First-principles data

At the r²SCAN level, ordered Cs<sub>0.5</sub>Rb<sub>0.5</sub>PbI<sub>3</sub> (space group Pmn2<sub>1</sub>, #31) shows a bulk elastic modulus of 13 GPa.

According to WC, CuAg<sub>2</sub>SbS<sub>4</sub> (space group I-42m, #121) has a formation energy of -0.12 eV/atom.

According to LDA, TiMo3S6Te2 (space group P3m1) (+3% biaxial strain in the (0001) plane) has a volume per atom of 19.8 Å³/atom.

At the HSE06 level, GaCuMg<sub>2</sub>Se<sub>4</sub> (space group I-42m, #121) (+2.4% uniaxial strain along [110]) shows a calculated minimum vertical band gap of 2.161 eV.

According to LDA, AlCdSbSe (space group R3m, #160) has a volume per atom of 27.5 Å³/atom.

At the optB88-vdW level, TaLuS<sub>4</sub> (space group C2/c, #15) (+1% uniaxial strain along [001]) shows an E(ε) − E(0) of 0.722 meV/atom and an applied uniaxial stress (σ > 0 for tension) of 1.276 GPa.

According to PBEsol, ordered Cd<sub>0.75</sub>Hg<sub>0.25</sub>S<sub>0.75</sub>Te<sub>0.25</sub> (space group Pc, #7) has a bulk elastic modulus of 55 GPa.

According to SOGGA, ordered AlP<sub>0.75</sub>Sb<sub>0.25</sub> (space group R3m, #160) (+1.2% uniaxial strain along [0001]) has a calculated electronic band gap of 0.00 eV.